{"compound": "zinc-blende GaP", "method": "HSE06 hybrid DFT", "calculated min. direct gap [eV]": 2.86, "experiment": "smallest direct gap = 2.78 eV (298 K, at zone centre)"}
{"compound": "NiLa₂Si₂", "space_group": "C2/m", "system": "spin-unpolarized", "method": "r2SCAN meta-GGA", "atomic volume [Å³ per atom]": 21.9}
{"compound": "SnCdK₂Te₄", "space_group": "I4̄2m", "method": "r2SCAN meta-GGA", "lowest E_f (antisite pair) [eV]": 0.65}
{"compound": "SnCs₂O₁₂H₆", "space_group": "P3̄", "method": "r²SCAN+rVV10", "calculated min. direct gap [eV]": 3.50}
{"compound": "IrLa₃Si₂", "space_group": "Pnma", "method": "r2SCAN meta-GGA", "atomic volume [Å³ per atom]": 26.2}
{"compound": "CuRbTe₂", "space_group": "P2₁/c", "system": "(212̄) facet", "method": "r²SCAN+rVV10", "surface energy γ [J/m2]": 0.29}
{"compound": "Mo₂La₂O₉", "space_group": "P1", "method": "r2SCAN meta-GGA", "bulk modulus K [GPa]": 85}
{"compound": "SnAl₂O₅", "space_group": "Cmcm", "method": "HSE06 hybrid DFT", "atomic volume [Å³ per atom]": 10.9}
{"compound": "Sn₆PtBa₂", "space_group": "Amm2", "method": "r²SCAN+rVV10", "enthalpy of formation [eV/atom]": -0.56}
{"compound": "ScAg2In", "space_group": "Fm-3m", "method": "r2SCAN meta-GGA", "calculated bandgap [eV]": 0.00}
{"compound": "Bi₂Sr", "space_group": "Cmcm", "system": "(021) facet", "method": "r²SCAN+rVV10", "surface energy γ [J/m2]": 0.55}
{"compound": "Bi₂OS₂", "space_group": "C2/m", "method": "r²SCAN+D4", "bulk modulus K [GPa]": 30}
{"compound": "GaSiTe", "space_group": "R3̄m", "method": "HSE06 hybrid DFT", "calculated min. direct gap [eV]": 1.62, "calculated Eg (with SOC) [eV]": 1.08}
{"compound": "chalcopyrite InLiS₂", "method": "r2SCAN meta-GGA", "modulus of rigidity (G) [GPa]": 18, "Young's modulus (Y) [GPa]": 47}
{"compound": "La3AgSiS7", "space_group": "P63", "method": "an optimally tuned hybrid (PBE-based, with a spin-orbit correction)", "min. direct gap minus Eg (optimally tuned hybrid DFT) [eV]": 0.16}
{"compound": "SnY₂Te", "space_group": "P4/mmm", "method": "r²SCAN+rVV10", "bulk modulus K [GPa]": 63}